α-cristobalite SiO2(101) with 4.9 single silanols per nm², surface O atom (bonded to Si, and to Si of the adsorbate; 0.1 Å above the adsorbate-free surface's top heavy atom) beside the adsorbed product of the step O-SiMe2(NMe2)* + iPrOH → O-SiMe2(OiPr)* + HNMe2 (earlier: SiMe2(NMe2)2 binds at O-H and loses NMe2 as HNMe2), coverage 0.61 per nm² / r2SCAN ΔSCF on r2SCAN+rVV10 geometries (remark: its lab check passed, but had no case like this; the product may have lower forms) / O 1s XPS binding energy referred to the vacuum level of the surface before adsorption and calibrated to a single measured peak 537.87 eV / XPS chemical shift of O 1s from the substrate component -0.10 eV / initial-state contribution to the O 1s core-level shift relative to the substrate peak -0.09 eV / final-state contribution to the O 1s core-level shift relative to the substrate peak -0.01 eV